At the r2SCAN+rVV10 level, a surface F atom (bonded to 2 Al; 1.5 Å below the adsorbate-free surface's top heavy atom) beside reacted NF3 (split into NO (with O from the slab, with no bond to the surface) and 3 × F (on Al)) on a-Al₂O₃ with F coverage of 7.2 nm⁻² (adsorbed at a surface density of 0.90 × 10¹⁴ per cm²) (remark: one small patch, and a learned potential made the glass; the surface is metastable, as it has a lower form; other products may be lower) shows a shortest bond length F-Al of 1.78 Å and a longest bond length F-Al of 2.04 Å. At the r2SCAN+rVV10 level, an F atom (bonded to 2 Al of the surface) of reacted hexafluorobutadiene (split into 2 × F (on Al) and C4F4 (on Al and Ni)) on clean NiAl(110) (adsorbed at a surface density of 1.08 × 10¹⁴ per cm²) (remark: other products may be lower) shows a shortest bond length F-Al (to the surface) of 1.87 Å, a longest bond length F-Al (to the surface) of 1.93 Å and a height above the adsorbate-free surface's top heavy atom of 1.4 Å.